Relaxed structures from a DFT study of Y at the Σ9 (114)[1-10] symmetric tilt grain boundary in bcc Mo

They can include metastable forms and reference structures, such as a clean host or a free molecule. Learned potentials proposed many of the starting structures, and made any amorphous part.

A slab (143 Mo and 1 Y atoms), relaxed in r2SCAN with the first 20 atoms held:
144
Lattice="8.9117 0 0 0 9.4523 0 0 0 38.85" pbc="T T F"
Mo 3.34 0.533 18.124
Mo 7.796 0.533 18.124
Mo 1.112 5.259 18.124
Mo 5.568 5.259 18.124
Mo 3.34 3.082 18.81
Mo 7.796 3.082 18.81
Mo 1.112 7.808 18.81
Mo 5.568 7.808 18.81
Mo 1.112 3.729 20.151
Mo 5.568 3.729 20.151
Mo 3.34 8.455 20.151
Mo 7.796 8.455 20.151
Mo 1.112 1.107 20.379
Mo 5.568 1.107 20.379
Mo 3.34 5.833 20.379
Mo 7.796 5.833 20.379
Mo 3.34 3.213 21.536
Mo 7.796 3.213 21.536
Mo 1.112 7.939 21.536
Mo 5.568 7.939 21.536
Mo 1.112 1.047 6.497
Mo 5.568 1.047 6.497
Mo 3.34 5.773 6.497
Mo 7.796 5.773 6.497
Mo 1.111 3.505 7.136
Mo 5.566 3.505 7.136
Mo 3.339 8.232 7.136
Mo 7.794 8.232 7.136
Mo 3.339 1.493 7.759
Mo 7.794 1.493 7.759
Mo 1.111 6.219 7.759
Mo 5.567 6.219 7.759
Mo 3.34 4.134 8.454
Mo 7.796 4.133 8.454
Mo 1.112 8.86 8.454
Mo 5.568 8.86 8.454
Mo 1.112 2.072 9.287
Mo 5.568 2.072 9.287
Mo 3.34 6.799 9.287
Mo 7.795 6.799 9.287
Mo 1.111 4.68 10.005
Mo 5.567 4.68 10.005
Mo 3.339 9.406 10.005
Mo 7.795 9.406 10.005
Mo 3.34 2.567 10.75
Mo 7.796 2.567 10.749
Mo 1.112 7.293 10.75
Mo 5.567 7.293 10.749
Mo 1.112 0.453 11.473
Mo 5.568 0.453 11.473
Mo 3.34 5.179 11.474
Mo 7.796 5.179 11.473
Mo 1.112 3.087 12.248
Mo 5.568 3.087 12.248
Mo 3.34 7.813 12.248
Mo 7.796 7.813 12.248
Mo 3.339 0.988 12.961
Mo 7.795 0.988 12.961
Mo 1.112 5.714 12.961
Mo 5.567 5.714 12.961
Mo 3.34 3.626 13.724
Mo 7.796 3.626 13.724
Mo 1.112 8.352 13.724
Mo 5.568 8.352 13.724
Mo 1.112 1.515 14.448
Mo 5.568 1.515 14.448
Mo 3.34 6.241 14.448
Mo 7.796 6.241 14.448
Mo 1.113 4.139 15.204
Mo 5.568 4.139 15.204
Mo 3.341 8.865 15.204
Mo 7.796 8.865 15.204
Mo 3.341 2.018 15.926
Mo 7.797 2.018 15.926
Mo 1.113 6.744 15.926
Mo 5.569 6.744 15.926
Mo 3.341 4.675 16.703
Mo 7.797 4.675 16.703
Mo 1.113 9.401 16.703
Mo 5.569 9.401 16.703
Mo 1.113 2.555 17.424
Mo 5.569 2.555 17.424
Mo 3.341 7.281 17.425
Mo 7.797 7.282 17.426
Mo 3.34 0.648 22.165
Mo 7.797 0.651 22.16
Mo 1.114 5.374 22.167
Mo 5.567 5.374 22.168
Mo 1.113 2.686 22.932
Mo 5.57 2.686 22.931
Mo 3.342 7.408 22.936
Mo 7.797 7.409 22.941
Mo 1.114 0.089 23.625
Mo 5.568 0.088 23.626
Mo 3.341 4.808 23.633
Mo 7.797 4.809 23.632
Mo 3.34 2.158 24.42
Mo 7.796 2.159 24.43
Mo 1.113 6.881 24.419
Mo 5.568 6.881 24.419
Mo 1.11 4.281 25.137
Mo 5.571 4.281 25.137
Mo 3.341 9.009 25.128
Mo 7.797 9.007 25.121
Mo 1.112 1.656 25.886
Mo 5.569 1.656 25.886
Mo 3.34 6.373 25.899
Mo 7.796 6.368 25.907
Mo 3.341 3.761 26.614
Mo 7.796 3.762 26.609
Mo 1.109 8.492 26.583
Mo 5.571 8.492 26.584
Mo 3.34 1.125 27.372
Mo 7.796 1.133 27.392
Mo 1.104 5.84 27.385
Mo 5.577 5.841 27.385
Mo 1.109 3.243 28.115
Mo 5.571 3.244 28.115
Mo 7.796 7.942 28.071
Mo 3.34 7.954 28.093
Mo 1.124 0.623 28.836
Mo 5.555 0.623 28.836
Mo 3.34 5.338 28.87
Mo 7.795 5.317 28.929
Mo 1.111 7.45 29.533
Mo 5.569 7.451 29.533
Mo 3.341 2.737 29.589
Mo 7.796 2.744 29.624
Mo 7.796 0.024 30.283
Mo 3.339 0.085 30.363
Mo 1.147 4.832 30.394
Mo 5.533 4.832 30.395
Mo 1.061 2.13 31.087
Mo 5.619 2.128 31.086
Mo 3.34 6.913 31.083
Mo 7.797 6.955 31.102
Mo 3.34 4.131 31.724
Mo 1.138 8.98 31.724
Mo 5.541 8.98 31.724
Mo 7.797 1.181 32.343
Mo 3.341 1.652 32.34
Mo 1.169 6.539 32.346
Mo 5.513 6.539 32.346
Y 7.797 4.212 32.431

A slab (144 Mo and 1 Y atoms), relaxed in r2SCAN with the first 20 atoms held:
145
Lattice="8.9117 0 0 0 9.4523 0 0 0 38.85" pbc="T T F"
Mo 3.34 0.533 18.124
Mo 7.796 0.533 18.124
Mo 1.112 5.259 18.124
Mo 5.568 5.259 18.124
Mo 3.34 3.082 18.81
Mo 7.796 3.082 18.81
Mo 1.112 7.808 18.81
Mo 5.568 7.808 18.81
Mo 1.112 3.729 20.151
Mo 5.568 3.729 20.151
Mo 3.34 8.455 20.151
Mo 7.796 8.455 20.151
Mo 1.112 1.107 20.379
Mo 5.568 1.107 20.379
Mo 3.34 5.833 20.379
Mo 7.796 5.833 20.379
Mo 3.34 3.213 21.536
Mo 7.796 3.213 21.536
Mo 1.112 7.939 21.536
Mo 5.568 7.939 21.536
Mo 1.112 1.048 6.497
Mo 5.568 1.048 6.497
Mo 3.34 5.775 6.497
Mo 7.796 5.775 6.497
Mo 1.11 3.507 7.136
Mo 5.566 3.507 7.136
Mo 3.338 8.233 7.136
Mo 7.794 8.233 7.136
Mo 3.338 1.494 7.759
Mo 7.794 1.494 7.759
Mo 1.11 6.221 7.759
Mo 5.566 6.221 7.759
Mo 3.339 4.135 8.454
Mo 7.795 4.135 8.454
Mo 1.111 8.861 8.454
Mo 5.567 8.861 8.454
Mo 1.111 2.074 9.287
Mo 5.567 2.074 9.287
Mo 3.339 6.8 9.287
Mo 7.795 6.8 9.287
Mo 1.11 4.681 10.005
Mo 5.566 4.681 10.005
Mo 3.338 9.408 10.005
Mo 7.794 9.408 10.005
Mo 3.339 2.569 10.749
Mo 7.795 2.569 10.749
Mo 1.111 7.295 10.75
Mo 5.567 7.295 10.749
Mo 1.111 0.454 11.473
Mo 5.567 0.454 11.473
Mo 3.339 5.18 11.473
Mo 7.795 5.18 11.473
Mo 1.112 3.088 12.248
Mo 5.567 3.088 12.248
Mo 3.34 7.814 12.248
Mo 7.795 7.814 12.248
Mo 3.339 0.989 12.961
Mo 7.795 0.989 12.961
Mo 1.111 5.715 12.961
Mo 5.567 5.715 12.961
Mo 3.339 3.627 13.724
Mo 7.795 3.627 13.724
Mo 1.112 8.353 13.724
Mo 5.567 8.353 13.724
Mo 1.112 1.516 14.447
Mo 5.568 1.516 14.447
Mo 3.34 6.242 14.448
Mo 7.795 6.242 14.448
Mo 1.112 4.14 15.204
Mo 5.568 4.14 15.204
Mo 3.34 8.866 15.204
Mo 7.796 8.866 15.204
Mo 3.341 2.018 15.926
Mo 7.797 2.018 15.926
Mo 1.113 6.745 15.926
Mo 5.569 6.745 15.926
Mo 3.341 4.675 16.703
Mo 7.797 4.675 16.702
Mo 1.113 9.401 16.703
Mo 5.569 9.402 16.703
Mo 1.113 2.556 17.424
Mo 5.569 2.556 17.424
Mo 3.341 7.282 17.425
Mo 7.797 7.282 17.424
Mo 3.34 0.649 22.165
Mo 7.796 0.649 22.165
Mo 1.112 5.374 22.169
Mo 5.568 5.376 22.166
Mo 1.113 2.686 22.932
Mo 5.569 2.687 22.932
Mo 3.342 7.413 22.931
Mo 7.796 7.413 22.931
Mo 1.113 0.085 23.628
Mo 5.569 0.086 23.629
Mo 3.341 4.814 23.63
Mo 7.796 4.814 23.63
Mo 3.338 2.157 24.426
Mo 7.796 2.157 24.426
Mo 1.111 6.883 24.423
Mo 5.567 6.883 24.42
Mo 1.112 4.28 25.131
Mo 5.567 4.28 25.129
Mo 3.339 9.007 25.133
Mo 7.796 9.008 25.133
Mo 1.111 1.654 25.886
Mo 5.567 1.652 25.884
Mo 3.338 6.374 25.883
Mo 7.796 6.374 25.883
Mo 3.337 3.761 26.594
Mo 7.797 3.761 26.595
Mo 1.111 8.488 26.601
Mo 5.567 8.488 26.599
Mo 3.338 1.12 27.391
Mo 7.796 1.12 27.392
Mo 1.111 5.844 27.391
Mo 5.566 5.847 27.38
Mo 1.11 3.238 28.108
Mo 5.566 3.231 28.105
Mo 3.338 7.966 28.113
Mo 7.795 7.965 28.113
Mo 1.11 0.626 28.843
Mo 5.565 0.613 28.843
Mo 3.337 5.344 28.85
Mo 7.794 5.344 28.85
Mo 3.341 2.735 29.552
Mo 7.793 2.736 29.552
Mo 1.11 7.471 29.576
Mo 5.566 7.455 29.57
Mo 3.35 0.052 30.388
Mo 7.783 0.053 30.389
Mo 1.11 4.803 30.425
Mo 5.566 4.808 30.372
Mo 1.111 2.149 31.091
Mo 5.566 2.167 31.086
Mo 3.35 6.884 31.083
Mo 7.781 6.884 31.083
Mo 1.108 8.926 31.696
Mo 5.565 8.907 31.699
Mo 3.36 4.234 31.777
Mo 7.772 4.234 31.777
Mo 3.376 1.784 32.357
Mo 7.757 1.784 32.356
Mo 1.109 6.427 32.358
Mo 5.564 6.368 32.361
Y 1.111 3.678 33.669

A slab (143 Mo and 1 Y atoms), relaxed in r2SCAN with the first 20 atoms held:
144
Lattice="8.9117 0 0 0 9.4523 0 0 0 38.85" pbc="T T F"
Mo 3.34 0.533 18.124
Mo 7.796 0.533 18.124
Mo 1.112 5.259 18.124
Mo 5.568 5.259 18.124
Mo 3.34 3.082 18.81
Mo 7.796 3.082 18.81
Mo 1.112 7.808 18.81
Mo 5.568 7.808 18.81
Mo 1.112 3.729 20.151
Mo 5.568 3.729 20.151
Mo 3.34 8.455 20.151
Mo 7.796 8.455 20.151
Mo 1.112 1.107 20.379
Mo 5.568 1.107 20.379
Mo 3.34 5.833 20.379
Mo 7.796 5.833 20.379
Mo 3.34 3.213 21.536
Mo 7.796 3.213 21.536
Mo 1.112 7.939 21.536
Mo 5.568 7.939 21.536
Y 1.112 3.539 6.423
Mo 1.115 0.499 6.511
Mo 5.569 0.972 6.511
Mo 3.398 5.865 6.506
Mo 7.74 5.866 6.506
Mo 5.568 3.456 7.124
Mo 3.367 8.308 7.123
Mo 7.769 8.31 7.123
Mo 3.287 1.46 7.767
Mo 7.848 1.458 7.768
Mo 5.567 6.246 7.769
Mo 1.112 6.288 7.75
Mo 3.375 4.165 8.463
Mo 7.76 4.165 8.461
Mo 5.567 8.869 8.494
Mo 1.112 8.809 8.577
Mo 1.112 2.075 9.224
Mo 5.568 2.069 9.257
Mo 3.339 6.782 9.316
Mo 7.796 6.783 9.316
Mo 1.111 4.647 9.925
Mo 5.567 4.67 9.98
Mo 3.353 9.407 10.017
Mo 7.781 9.407 10.018
Mo 3.337 2.576 10.741
Mo 7.798 2.576 10.741
Mo 1.113 7.275 10.785
Mo 5.567 7.287 10.761
Mo 1.112 0.469 11.47
Mo 5.568 0.46 11.489
Mo 3.332 5.175 11.477
Mo 7.804 5.177 11.477
Mo 1.112 3.089 12.235
Mo 5.568 3.088 12.23
Mo 3.337 7.817 12.261
Mo 7.799 7.817 12.261
Mo 1.112 5.706 12.94
Mo 5.567 5.71 12.948
Mo 3.34 0.994 12.96
Mo 7.796 0.994 12.961
Mo 3.338 3.627 13.723
Mo 7.799 3.626 13.723
Mo 1.112 8.351 13.738
Mo 5.568 8.354 13.73
Mo 1.112 1.516 14.44
Mo 5.568 1.516 14.452
Mo 3.342 6.24 14.452
Mo 7.795 6.24 14.453
Mo 1.113 4.138 15.202
Mo 5.569 4.134 15.202
Mo 3.341 8.867 15.209
Mo 7.796 8.867 15.209
Mo 3.339 2.017 15.926
Mo 7.797 2.017 15.926
Mo 1.113 6.742 15.918
Mo 5.569 6.741 15.922
Mo 3.341 4.676 16.704
Mo 7.797 4.676 16.703
Mo 1.113 9.402 16.708
Mo 5.569 9.401 16.703
Mo 1.113 2.557 17.42
Mo 5.569 2.557 17.425
Mo 3.341 7.282 17.427
Mo 7.797 7.282 17.427
Mo 3.34 0.647 22.167
Mo 7.797 0.647 22.167
Mo 1.113 5.374 22.167
Mo 5.569 5.374 22.167
Mo 1.114 2.685 22.931
Mo 5.57 2.684 22.931
Mo 3.342 7.411 22.932
Mo 7.798 7.411 22.932
Mo 1.114 0.084 23.63
Mo 5.57 0.084 23.63
Mo 3.342 4.81 23.63
Mo 7.798 4.81 23.63
Mo 3.341 2.155 24.423
Mo 7.797 2.155 24.424
Mo 1.113 6.882 24.423
Mo 5.569 6.882 24.423
Mo 1.113 4.279 25.135
Mo 5.569 4.279 25.135
Mo 3.341 9.005 25.135
Mo 7.797 9.005 25.135
Mo 1.113 1.648 25.885
Mo 5.569 1.648 25.885
Mo 3.341 6.374 25.885
Mo 7.797 6.373 25.885
Mo 3.342 3.757 26.596
Mo 7.798 3.757 26.596
Mo 1.114 8.484 26.596
Mo 5.57 8.484 26.596
Mo 3.341 1.115 27.388
Mo 7.797 1.115 27.388
Mo 1.114 5.841 27.388
Mo 5.569 5.841 27.388
Mo 1.113 3.231 28.105
Mo 5.569 3.231 28.105
Mo 3.341 7.957 28.105
Mo 7.797 7.957 28.105
Mo 1.113 0.619 28.848
Mo 5.569 0.619 28.847
Mo 3.341 5.345 28.848
Mo 7.797 5.345 28.848
Mo 3.342 2.737 29.562
Mo 7.798 2.737 29.562
Mo 1.114 7.463 29.562
Mo 5.57 7.463 29.562
Mo 3.342 0.071 30.402
Mo 7.798 0.071 30.402
Mo 1.114 4.798 30.402
Mo 5.57 4.798 30.402
Mo 1.114 2.157 31.094
Mo 5.57 2.157 31.094
Mo 3.342 6.883 31.094
Mo 7.798 6.883 31.094
Mo 3.341 4.174 31.713
Mo 7.797 4.174 31.713
Mo 1.113 8.9 31.713
Mo 5.569 8.9 31.713
Mo 3.343 1.716 32.356
Mo 7.798 1.716 32.356
Mo 1.115 6.442 32.356
Mo 5.571 6.442 32.356
